Simulation summary

* Ag2 Ca1 In1, film, in (10$\bar{1}$0) orientation,, ~8 Å thick, indexed on the ordered crystal's axes, outermost Ag replaced by Zn: DFT-r2SCAN (remark: doubtful) electronic DOS in a window of about ±0.2 eV centered on the Fermi energy 0.398 states/eV per atom
* ZrCo2Ni4 (I4/mmm), (101) surface, 3.7 Å film: HISS electronic DOS in a window of about ±0.2 eV centered on the Fermi energy 0.324 states/eV per atom, spin polarization around the Fermi energy 21.61 %, maximum spin magnetic moment on a single atom 2.360 μ_B
* (010)-oriented Cd1 Mg1 S2 surface (No. 33), thickness t = 12.2 Å: WC E$_{vac}$ − E$_{CBM}$ 3.92 eV
* Ni1 Pt1 Zr2 (No. 31): optB86b-vdW (remark: doubtful: it includes the strain energy of another functional's geometry) E$_f$ -0.79 eV atom⁻¹
* rock-salt magnesium selenide (No. 225), Ge atom occupying a Se lattice site, on 1 of 27 sublattice sites: DFT-r2SCAN (remark: doubtful) substitution energy E$_{sub}$ 4.80 eV
* Ga5 Sc1 Zn1 (No. 123), neutral native Ga interstitial, 28-atom simulation cell: DFT-r2SCAN electronic DOS in a window of about ±0.4 eV centered on the Fermi energy 0.338 states/eV per atom
* (100)-oriented Co2 In1 Ti2 surface (No. 127), thickness t = 10.5 Å: DFT-r2SCAN E$_{surf}$ 1.95 J/m²
* Al2 P2 Sr1 (No. 194), neutral missing P atom, 40-atom simulation cell: DFT-r2SCAN average outward relaxation of the first-neighbor shell around the defect -0.048 Å, largest displacement of a host atom 0.058 Å
* (001)-oriented calcium fluorotitanate surface (No. 225), thickness t = 12.3 Å: DFT (LDA) E$_{surf}$ 0.41 J/m²
* (100)-oriented C2 Nb2 Zr1 surface (No. 71), thickness t = 4.8 Å: HSEsol workfunction 3.52 eV
* CuGe2As3 (Imm2): r²SCAN-L electronic DOS in a window of about ±0.2 eV centered on the Fermi energy 0.101 states/eV per atom
* Mg5 Sr1 Zn2 (No. 71), In atom occupying a Mg lattice site (10-fold site), on 1 of 15 sublattice sites: DFT-HSE06 electronic DOS in a window of about ±0.4 eV centered on the Fermi energy 0.404 states/eV per atom
* K1 Na1 O6 Ta2 (No. 225): DFT-HSE06 calculated width of the largest electronic gap close to E$_F$ 3.653 eV, calculated E$_{gap}$ (HOMO-LUMO) 3.653 eV
* Al5 Cu1 Ni4 (No. 123): DFT-r2SCAN a-axis length 2.877 Å, c-axis lattice parameter 14.42 Å, mass density 6.026 g/cc, mean nearest-neighbor separation 2.480 Å, mean Cu–neighbor distance (14 nearest neighbors) 2.699 Å
* TiCoAl5 (P4/mmm): DFT-r2SCAN calculated energy band gap 0.00 eV
* (110)-oriented P1 Sb2 Y3 surface (No. 139), thickness t = 11.9 Å: DFT-r2SCAN E$_{surf}$ 0.57 J/m²
* SrMg5In2 (Immm), (010) surface, 13.0 Å film: optB86b-vdW workfunction 3.61 eV
* (10$\bar{1}$1)-oriented Ag6 Mg8 Sn1 surface (No. 148), thickness t = 12.8 Å: DFT-HSE06 calculated energy band gap 0.00 eV
* (010)-oriented Co2 Ga3 La3 surface (No. 12), thickness t = 6.5 Å: DFT-HSE06 electronic DOS in a window of about ±0.2 eV centered on the Fermi energy 0.570 states/eV per atom
* B2 Fe1 W2 (No. 127): DFT-PBEsol E$_f$ -0.44 eV atom⁻¹
* Ag3 Ga2, film, in (0001) orientation,, thickness ~11 Å, Sn replacing the outermost Ga atoms: DFT-HSE06 (remark: doubtful: the cells may differ in a second way, such as a distortion that only some of them made, so their differences needn't come from the stated change) electronic DOS in a window of about ±0.2 eV centered on the Fermi energy 0.317 states/eV per atom
* Mg1 S2 Zn1 (No. 122), neutral missing Zn atom, 32-atom simulation cell: DFT (LDA) (remark: doubtful: the moment doesn't fit the electron count, so bands are partly filled on this k-mesh) calculated width of the largest electronic gap close to E$_F$ 2.508 eV, calculated E$_{gap}$ (HOMO-LUMO) 0.000 eV
* (11$\bar{2}$0)-oriented Ag4 Ba1 Mg2 Zn1 surface (No. 166), thickness t = 4.6 Å: DFT-r2SCAN E$_{surf}$ 0.70 J/m²
* Ba3RuCu2O9 (P-3m1): DFT (LDA) electronic DOS in a window of about ±0.4 eV centered on the Fermi energy 0.624 states/eV per atom, maximum spin magnetic moment on a single atom 0.002 μ_B
* Ag1 Al6 Co6 Cu2 (No. 69): DFT-r2SCAN (remark: doubtful: it includes the strain energy of another functional's geometry) E$_{mix}$ (ref. Co$_2$CuAl$_2$ and Co$_2$AgAl$_2$, both I4/mmm) 19.52 meV per atom
* In2 Ta1 Ti3 (No. 123): DFT-HSE06 (remark: doubtful: it includes the strain energy of another functional's geometry) E$_f$ -0.17 eV atom⁻¹
* H4 Np1 Y1 (No. 123): MACE-MPA-0 (machine-learned potential) B$_0$ 79 GPa
* LaNi2O4 (I41/a), neutral La vacancy, 28-atom cell: CAM-B3LYP calculated width of the largest electronic gap close to E$_F$ 5.050 eV, calculated E$_{gap}$ (HOMO-LUMO) 5.050 eV, total spin magnetic moment of the cell 7 μ_B, maximum spin magnetic moment on a single atom 0.837 μ_B
* (100)-oriented Al6 Co5 Ni1 surface (No. 10), thickness t = 6.0 Å: DFT-PBEsol E$_{surf}$ 2.29 J/m²
* (110)-oriented Ga1 Ir1 Mg1 Ti1 surface (No. 216), thickness t = 19.7 Å: DFT (LDA) calculated energy band gap 0.00 eV
* (010)-oriented Al2 As1 Sb1 surface (No. 166), thickness t = 9.5 Å: BEEF-vdW workfunction 4.48 eV
* (010)-oriented Ag1 La1 S1 Sr1 Te2 surface (No. 63), thickness t = 21.6 Å: r²SCAN+D3(BJ)-ATM E$_{vac}$ − E$_{CBM}$ 2.48 eV